| compound | space group | system | method | result |
|---|---|---|---|---|
| orthorhombic AlNOZn | I212121, orthorhombic | - | r2SCANh | ε(0) 9 |
| tetragonal Ba3O5S2Sn2 | P4/mmm, tetragonal | - | r2SCAN+rVV10 | magnetization M 0.0 μB per atom |
| CaO2 | Pa-3 | (210) surface | DFT-r2SCAN | E_surf 0.9 J/m² |
| vaterite lutetium orthoborate | C2/c, monoclinic | temperature: 300 | DFT-HSE06 | phonon thermal conductivity in the direction of highest conductivity at 300 K from HSE06 Boltzmann transport calculations 5.32 W m-1 K-1; average isotopically pure lattice thermal conductivity at 300 K (BTE, HSE06) 4.37 W m-1 K-1; fractional four-phonon scattering rate Γ_4/Γ_tot of heat-carrying phonons at 300 K from the HSE06 Boltzmann transport equation (BTE) 8.4 %; Λ_50 at 300 K (phonon BTE, HSE06) 73.3 nm; 300 K lattice thermal conductivity (LTC) along a from the Peierls–Boltzmann equation using HSE06 4.01 W m-1 K-1; b-axis lattice thermal conductivity at 300 K (HSE06, phonon BTE) 3.74 W m-1 K-1 |
| tetragonal In2Pd5Zn2 | P4/mmm, tetragonal | (301) surface | DFT-r2SCAN | work function 4.7 eV |
| tetragonal InNb2Zr2 | I4/mmm, tetragonal | - | r2SCAN with the coupling to phonons | electronic specific heat coefficient γ calculated with r2SCAN 18.59 mJ/(mol K²) |
| rhombohedral C2NbTi | R-3m, rhombohedral | (10-14) surface | DFT-r2SCAN | work function 3.8 eV |
| monoclinic AlBeGaO6Ti | Cm, monoclinic | - | PBEsol, of the electrons alone, at long wavelengths | refractive index 2.155; birefringence 0.243 |
| cubic FeSSe | P213, cubic | (110) surface, spin polarisation off | r2SCAN+rVV10 | E_surf 1.6 J/m² |
| orthorhombic diantimony pentaselenide | Ama2, orthorhombic | - | a fit to the RPA's screening (on r2SCAN's bands) | screening wavenumber 1.16 Å⁻¹ |
| orthorhombic Ga3Pd5Y2 | Cmc21, orthorhombic | - | DFT-r2SCAN | maximum zone-center phonon frequency without the nonanalytic correction 242 cm-1; lowest optic-mode frequency ω_opt,min 46 cm-1; frequency of Y vibrating in phase with its periodic images 140 cm-1 |
| trigonal BiGe2O6 | P-31m, trigonal | - | r2SCAN+rVV10 | atomic volume 11 Å³ per atom |
| hexagonal In4Mg7 | P-6m2, hexagonal | - | phonons alone in r2SCAN, at 300 K | electron λ_mfp (300 K, r2SCAN, any SOC correction applied) 11.0 nm; resistivity due to phonon scattering at 300 K, calculated with the r2SCAN functional and any correction for spin-orbit interaction 16.69 micro-ohm cm |
| monoclinic Al3C8MgZr6 | Pm, monoclinic | - | DFT-r2SCAN | magnetization M 0.0 μB per atom |
| monoclinic CsHgInSe3 | C2/c, monoclinic | - | DFT-r2SCAN | heat of formation -0.9 eV/atom |
| trigonal In4O | P-3m1, trigonal | spin-orbit: if heavy | isotropic Eliashberg theory in r2SCAN | T_c (isotropic Migdal–Eliashberg) 3.7 K |
| cubic GeMgPt | F-43m, cubic | - | DFT-r2SCAN | intermediate principal plasma energy normalized to the largest 1; total solar absorptance of a smooth, flat surface 25 %; daylight transmittance at a film thickness of 10 nm 58 %; negative of the ratio of the real to the imaginary part of the permittivity at 633 nm 2.56; reflectance at 633 nm 83 %; 633 nm reflectivity contrast between light polarizations 0 points |
| monoclinic Al9Cu5S20Ti | Cm, monoclinic | - | DFT-r2SCAN | calculated VBM–CBM gap 0.0 eV |
| orthorhombic Bi2S4Sn | Pnma, orthorhombic | gap: HSE06, wavelength: 365, period: 100, width: 30, height: 150 | r2SCAN with the gap of HSE06, with independent particles | real part of the film's complex refractive index at 365 nm 4.10; film k at 365 nm 2.47 |
| cubic In2N4W | Fd-3m, cubic | - | HSE06 with spin-orbit coupling where it matters, at 300 K | valence-band DOS effective mass m_d* from HSE06 1.03 m₀ |
| monoclinic As2Bi3Sb | Cm, monoclinic | - | DFT-r2SCAN | heat of formation 0.0 eV/atom |
| rhombohedral Bi3LuSr3 | R3c, rhombohedral | - | AMSET without the carriers' screening of phonons (r2SCAN's bands fitted to HSE06's, with spin-orbit coupling) | electron mobility at 600 K (AMSET) 15 cm²/Vs; peak n-type thermoelectric power factor S²σ at 600 K from AMSET 7.3 μW/(cm K²); AMSET thermopower at n = 10¹⁹ cm⁻³ and T = 600 K -344 uV/K; peak dimensionless figure of merit for electron carriers at 600 K with an assumed phonon thermal conductivity κ_ph 0.36; electron mobility μ_e at 600 K along the second-highest-mobility axis (AMSET) 8 cm²/Vs; electron POP scattering rate at 600 K (undoped crystal) 164.6 per ps |
| rhombohedral InS2 | R3m, rhombohedral | - | G0W0@r2SCAN | G0W0 quasiparticle lifetime of electrons 2 eV above the Fermi level 8.2 fs; hot-electron inelastic mean free path at 2 eV calculated with G0W0 3.1 nm; hot-electron inelastic mean free path at 5 eV calculated with G0W0 0.8 nm; quasihole lifetime at 2 eV from one-shot GW 1.7 fs; hole IMFP at 2 eV (G0W0) 0.9 nm |
| trigonal InMg2SbTe2 | P3m1, trigonal | start: HSE06 | G0W0@HSE06 (with r2SCAN's spin-orbit coupling added) | minimum direct G0W0 band gap with spin-orbit coupling (HSE06 starting point) 1.47 eV; excess of the smallest direct quasiparticle bandgap over the fundamental one in one-shot GW from HSE06, with spin–orbit interaction 0.00 eV |
| monoclinic GdMnNaO6Ti | Pc, monoclinic | - | HSE06, on the structure from r2SCAN, of the electrons alone, at long wavelengths | optical birefringence from the HSE06 hybrid functional 0.021; refractive index from the HSE06 hybrid functional 2.414 |
| tetragonal MnNSbTh | P4/nmm, tetragonal | temperature: 300 | DFT-r2SCAN | τ_4ph⁻¹/τ_tot⁻¹ for heat-carrying modes (r2SCAN-BTE, T = 300 K) 8.0 %; phonon mean free path at 50% cumulative lattice thermal conductivity at 300 K (BTE, r2SCAN) 31.6 nm |
| tetragonal Cu11Pd2Zn7 | P4/mmm, tetragonal | (115) surface | DFT-r2SCAN | E_surf 1.4 J/m² |
| half-Heusler BiLaPd | - | temperature: 300, bands: hse06, carriers: holes, doping: 19 | AMSET without the carriers' screening of phonons (r2SCAN's bands fitted to HSE06's, with spin-orbit coupling) | Seebeck coefficient calculated with AMSET at 300 K and a hole concentration of 10¹⁹ cm⁻³ 192 uV/K; (S²σ)_max for hole doping (AMSET, T = 300 K) 30.7 μW/(cm K²); AMSET best-axis power factor S²σ at optimal hole doping at 300 K 30.7 μW/(cm K²); ratio of the maximum p-type power factor along the best axis to the worst-axis power factor at the same carrier concentration (AMSET, 300 K) 1.0; peak p-type ZT at 300 K with an assumed lattice thermal conductivity 0.63 |
| cubic IrPSe | P213, cubic | temperature: 300 | DFT-r2SCAN | phonon thermal conductivity κ_ph in the direction where it is highest, from the Boltzmann equation with r2SCAN at 300 K 39.44 W m-1 K-1; isotope-pure κ_ph at T = 300 K, averaged over directions (BTE, r2SCAN) 41.11 W m-1 K-1; τ_4ph⁻¹/τ_tot⁻¹ for heat-carrying modes (r2SCAN-BTE, T = 300 K) 2.2 %; phonon mean free path at 50% cumulative lattice thermal conductivity at 300 K (BTE, r2SCAN) 169.3 nm; κ_ph,a (300 K, r2SCAN BTE) 39.44 W m-1 K-1; κ_lat,b (300 K, BTE, r2SCAN) 39.44 W m-1 K-1 |
| orthorhombic F4N2O2Zn | Pmmn, orthorhombic | (100) surface | r2SCAN+rVV10 | ionisation energy 6.1 eV |
| rhombohedral Al2Co3Ge2 | R-3m, rhombohedral | - | DFT-r2SCAN | density ρ 7.10 g/cm3; formation energy with respect to competing phases 81 meV atom⁻¹; atomization energy per atom 4.41 eV/atom; total DOS at the Fermi energy 0.23 per eV per atom |
| GaAl3Se6 | P1 | - | DFT-r2SCAN | magnetization M 0.0 μB per atom |